Computed values

We ran BLYP+D3 on C4H5N3O2 [P1] and found that its hole mass (harmonic mean over directions) is 1.787 m_e.

We ran GGA-PBEsol on PuNi3 [R-3m] and found that its theoretical band gap is 0.00 eV.